Formula  Symmetry  Case  Theory  Remark  Result  lab value
AgInSiS₄(1 0 0)  I4̄  -  r²SCAN+rVV10  -  surface formation energy 0.57 J m⁻²  -
Ag₂HgSnTeSe₃  Cm  -  r²SCANh  -  magnetization M 0.00 μB per atom  -
AgTe₂  Pa3̄  -  Boltzmann equation in r²SCAN+rVV10  without scattering by electrons; metallic, and in good metals electrons carry most of the heat; the lattice part leaves out scattering by electrons, so may be too high  lattice thermal conductivity anisotropy ratio κ_max/κ_min at room temperature (BTE, r2SCAN) 1.00; minimum principal component of κph(300 K) from the BTE at the r²SCAN level 0.88 W/m·K; r²SCAN+rVV10 κl,avg at room temperature 0.88 W/m·K  -
Hf₄ZrN₅(011̄2)  R3m  -  r²SCAN  -  surface formation energy 2.10 J m⁻²  -
CsScO₂  Fd3̄m  -  r²SCAN  -  cell volume per atom 22.9 A^3/atom  -
Ni2GeO4  Fd-3m  -  r²SCAN+U  -  maximum zone-center phonon frequency without the nonanalytic correction 755 cm⁻¹; strongest IR peak intensity normalized to the sum of all IR intensities 50 %; IR intensity of the strongest mode 1980 km/mol per formula unit; total IR intensity per unit volume 57.16 km/mol per Å³; frequency ω of the phonon with the highest infrared intensity 656 cm⁻¹  -
cubic scandium sesquioxide  -  -  r²SCAN0  -  static εr 13.6  static permittivity 14 (bixbyite)
Ca₃Mg₂In  P3̄m1  -  r²SCAN  -  calculated bandgap energy 0.00 eV  -
Ru₂Ge₃  P4̄c2  -  r²SCAN  -  formation enthalpy -0.32 eV per atom  -
MgV₂O₅  Cmcm  -  PBE0  -  largest atom-resolved magnetic moment 0.69 μB; saturation magnetisation μ_0M_s 0.00 T; FM stabilisation energy against the most favourable competing order -7 meV per magnetic atom  -
TaRh₂  Pnma  -  r²SCAN  -  density 14.17 g/cm³; decomposition energy ΔEd (compound minus competing phases) 12 meV atom⁻¹; cohesion energy 6.90 eV per atom; density of states at the Fermi level 0.42 per eV per atom  -
ullmannite-type IrSbS  -  -  HSE  -  calculated direct band gap 2.32 eV; calculated band gap including spin-orbit coupling 2.08 eV  -
SiSeS  P2₁/c  temperature: 300  Boltzmann equation in the hybrid HSE06+D3  -  orientationally averaged κph at room temperature from the BTE with HSE06 force constants 3.50 W/m·K; lattice thermal conductivity along the least conductive direction at room temperature (BTE, HSE06) 1.03 W/m·K; lattice thermal conductivity anisotropy ratio κ_max/κ_min at room temperature (BTE, HSE06) 6.12; average phonon broadening relative to mode frequency at room temperature from the BTE with the HSE06 hybrid functional 0.90 %; coherence (tunnelling) conductivity normalised to total κL at room temperature (HSE06 + BTE) 2.00 %  -
orthorhombic ZnSiN2  Pna21  -  strained cells' levels (r²SCAN, without spin-orbit coupling)  -  conduction-band deformation potential 7.2 eV  -
AgSb₂As  P4mm  -  r²SCAN+rVV10  -  formation enthalpy 0.12 eV per atom  -
RuP₃  P1̄  -  HSE  -  magnetization M 0.00 μB per atom  -